Calculated properties

*CH₃NH₂ → *CH₃ + *NH₂ on the Si-terminated (111) facet of C54-TiSi₂
functional: rev-vdW-DF2
r(C···N) of the scissile bond in the transition structure: 2.26 Å
absolute value of the transition-state imaginary frequency, frozen slab: 488 cm-1
q_Bader(ads) at the TS: -0.46 e
zero-point vibrational energy correction to the forward reaction barrier: -0.17 eV

reaction CHNH* → CH* + NH* on Mo/Si-terminated tetragonal MoSi2(110)
functional: rev-vdW-DF2
r(C···N) of the scissile bond in the transition structure: 1.98 Å
absolute value of the transition-state imaginary frequency, frozen slab: 558 cm-1
q_Bader(ads) at the TS: -2.08 e
zero-point vibrational energy correction to the forward reaction barrier: -0.11 eV

the reaction CNC(CH3)(O)NC* → CH3C(O)NC* + CN* on Ni(111)
functional: rev-vdW-DF2
r(C···N) of the scissile bond in the transition structure: 1.74 Å
absolute value of the transition-state imaginary frequency, frozen slab: 332 cm-1
q_Bader(ads) at the TS: -1.15 e
zero-point vibrational energy correction to the forward reaction barrier: -0.02 eV

elementary step CH₃N(CH)CH₂* + * → CH₃NCH₂* + CH* on Al-terminated RuAl(100)
functional: rev-vdW-DF2
r(C···N) of the scissile bond in the transition structure: 2.36 Å
absolute value of the transition-state imaginary frequency, frozen slab: 246 cm-1
q_Bader(ads) at the TS: -2.62 e
zero-point vibrational energy correction to the forward reaction barrier: -0.11 eV

dissociation of adsorbed CH₃N into CH₃* and N* on Al-terminated Al₃Ta(110)
functional: rev-vdW-DF2
r(C···N) of the scissile bond in the transition structure: 2.12 Å
absolute value of the transition-state imaginary frequency, frozen slab: 522 cm-1
q_Bader(ads) at the TS: -1.96 e
zero-point vibrational energy correction to the forward reaction barrier: -0.13 eV

dissociation of adsorbed CH₃C(CH)N into CH₃CCH* and N* on Si-terminated Mo₃Si(110)
functional: rev-vdW-DF2
r(C···N) of the scissile bond in the transition structure: 2.00 Å
absolute value of the transition-state imaginary frequency, frozen slab: 310 cm-1
q_Bader(ads) at the TS: -2.38 e
zero-point vibrational energy correction to the forward reaction barrier: -0.10 eV

CHNH* → CH* + NH* on Al/Ni-terminated NiAl(110)
functional: rev-vdW-DF2
r(C···N) of the scissile bond in the transition structure: 1.84 Å
absolute value of the transition-state imaginary frequency, frozen slab: 461 cm-1
q_Bader(ads) at the TS: -1.80 e
zero-point vibrational energy correction to the forward reaction barrier: -0.07 eV

(CH₃)₃CNH₂* → CH₃C(CH₃)CH₃* + NH₂* on N/Ti-terminated TiN(100)
functional: rev-vdW-DF2
r(C···N) of the scissile bond in the transition structure: 2.49 Å
absolute value of the transition-state imaginary frequency, frozen slab: 219 cm-1
q_Bader(ads) at the TS: -0.45 e
zero-point vibrational energy correction to the forward reaction barrier: -0.22 eV

CHNH* fragmentation step giving CH* + NH* on a θ-CuAl₂(001) slab terminated by Al
functional: rev-vdW-DF2
r(C···N) of the scissile bond in the transition structure: 2.12 Å
absolute value of the transition-state imaginary frequency, frozen slab: 420 cm-1
q_Bader(ads) at the TS: -2.73 e
zero-point vibrational energy correction to the forward reaction barrier: -0.08 eV

the reaction CCN* → C2* + N* on Ru/Si-terminated CsCl-type RuSi(110)
functional: rev-vdW-DF2
remark: a much lower path may exist
r(C···N) of the scissile bond in the transition structure: 1.83 Å
absolute value of the transition-state imaginary frequency, frozen slab: 529 cm-1
q_Bader(ads) at the TS: -2.78 e
zero-point vibrational energy correction to the forward reaction barrier: -0.07 eV

elementary step CH₃NCH₂* + * → CH₃N* + CH₂* on Si-terminated CoSi₂(111)
functional: rev-vdW-DF2
r(C···N) of the scissile bond in the transition structure: 2.10 Å
absolute value of the transition-state imaginary frequency, frozen slab: 270 cm-1
q_Bader(ads) at the TS: -1.56 e
zero-point vibrational energy correction to the forward reaction barrier: -0.10 eV

CH₂NH* decomposition to CH₂* + NH* on an Si-terminated PtSi(011) slab with axes labelled so that b < a < c
functional: rev-vdW-DF2
r(C···N) of the scissile bond in the transition structure: 2.61 Å
absolute value of the transition-state imaginary frequency, frozen slab: 234 cm-1
q_Bader(ads) at the TS: -1.74 e
zero-point vibrational energy correction to the forward reaction barrier: -0.16 eV

CHNH₂* → NH₂* + CH* on Co/Si-terminated CoSi(100)
functional: rev-vdW-DF2
r(C···N) of the scissile bond in the transition structure: 2.09 Å
absolute value of the transition-state imaginary frequency, frozen slab: 424 cm-1
q_Bader(ads) at the TS: -1.41 e
zero-point vibrational energy correction to the forward reaction barrier: -0.13 eV

dissociation of adsorbed CHCHN into C₂H₂* and N* on Si-terminated NiSi₂(111)
functional: rev-vdW-DF2
remark: the surface itself rearranges
r(C···N) of the scissile bond in the transition structure: 1.99 Å
absolute value of the transition-state imaginary frequency, frozen slab: 380 cm-1
q_Bader(ads) at the TS: -2.67 e
zero-point vibrational energy correction to the forward reaction barrier: -0.09 eV

surface reaction HCN_ads → CH_ads + N_ads on Al₃Sc(111), Al/Sc termination
functional: rev-vdW-DF2
r(C···N) of the scissile bond in the transition structure: 2.14 Å
absolute value of the transition-state imaginary frequency, frozen slab: 444 cm-1
q_Bader(ads) at the TS: -3.27 e
zero-point vibrational energy correction to the forward reaction barrier: -0.05 eV

the reaction HCN* → CH* + N* on Ru(0001) precovered with 5.9 N per nm², 1.02 nm² cell
functional: rev-vdW-DF2
remark: the barrier may be too high, as the path starts above the reactants' lowest state
r(C···N) of the scissile bond in the transition structure: 1.87 Å
absolute value of the transition-state imaginary frequency, frozen slab: 434 cm-1
q_Bader(ads) at the TS: -0.94 e
zero-point vibrational energy correction to the forward reaction barrier: -0.05 eV

elementary step CH₃NH* → CH₃* + NH* on Ni-terminated δ-phase Ni₂Si(100) (b < a < c setting)
functional: rev-vdW-DF2
r(C···N) of the scissile bond in the transition structure: 2.00 Å
absolute value of the transition-state imaginary frequency, frozen slab: 500 cm-1
q_Bader(ads) at the TS: -0.85 e
zero-point vibrational energy correction to the forward reaction barrier: -0.14 eV

the reaction CH3N* → CH3* + N* on Al/Ir-terminated IrAl(110)
functional: rev-vdW-DF2
r(C···N) of the scissile bond in the transition structure: 1.98 Å
absolute value of the transition-state imaginary frequency, frozen slab: 601 cm-1
q_Bader(ads) at the TS: -1.38 e
zero-point vibrational energy correction to the forward reaction barrier: -0.12 eV

the reaction CH3CH(CH3)NCHCHNC(CH2)CH3* → CH3CH(CH3)NCHCHN* + CH3CCH2* on Ni/Si-terminated NiSi(111)
functional: rev-vdW-DF2
r(C···N) of the scissile bond in the transition structure: 2.30 Å
absolute value of the transition-state imaginary frequency, frozen slab: 140 cm-1
q_Bader(ads) at the TS: -2.88 e
zero-point vibrational energy correction to the forward reaction barrier: -0.12 eV

surface reaction CH₃NH₂* → CH₃* + NH₂* on the Si termination of HfSi(210) indexed with b < c < a
functional: rev-vdW-DF2
r(C···N) of the scissile bond in the transition structure: 1.93 Å
absolute value of the transition-state imaginary frequency, frozen slab: 500 cm-1
q_Bader(ads) at the TS: -0.43 e
zero-point vibrational energy correction to the forward reaction barrier: -0.17 eV

the reaction CH2NH* → CH2* + NH* on Ir(111)
functional: rev-vdW-DF2
r(C···N) of the scissile bond in the transition structure: 2.20 Å
absolute value of the transition-state imaginary frequency, frozen slab: 480 cm-1
q_Bader(ads) at the TS: -0.49 e
zero-point vibrational energy correction to the forward reaction barrier: -0.13 eV

elementary step CH₂NH* + * → CH₂* + NH* on Mo(111)
functional: rev-vdW-DF2
r(C···N) of the scissile bond in the transition structure: 1.99 Å
absolute value of the transition-state imaginary frequency, frozen slab: 465 cm-1
q_Bader(ads) at the TS: -1.25 e
zero-point vibrational energy correction to the forward reaction barrier: -0.12 eV

dissociation of adsorbed CH₃N into CH₃* and N* on Si-terminated TaSi₂(101̄2)
functional: rev-vdW-DF2
remark: the surface itself rearranges
r(C···N) of the scissile bond in the transition structure: 2.08 Å
absolute value of the transition-state imaginary frequency, frozen slab: 630 cm-1
q_Bader(ads) at the TS: -1.52 e
zero-point vibrational energy correction to the forward reaction barrier: -0.12 eV